First-principles data

According to r2SCAN, Mo7Ir (I4/mmm) has a minimum optical phonon frequency ω_min at the Γ point (imaginary modes negative) of 71.33 cm⁻¹.

At the r2SCAN level, Ti6BP2 (P-62m) shows a cell volume per atom of 14.0 Å^3/atom.

At the TPSSh level, AuK5Sb2 (R-3m) shows a calculated E_g of 1.49 eV.

At the PBEsol on HSE06 bands + SOC level, InGaN2 (R3m) (at 4 GPa) shows a directionally averaged electron mobility at 300 K of 2772 cm²/Vs, a basal-plane electron mobility at 300 K of 2687 cm²/Vs, a μ_e,∥c (300 K) of 2942 cm²/Vs, a hole mobility μ_h at 300 K (averaged over directions) of 93.88 cm²/Vs, a basal-plane hole mobility at 300 K of 122.2 cm²/Vs and a μ_h (∥ c, 300 K) of 37.24 cm²/Vs.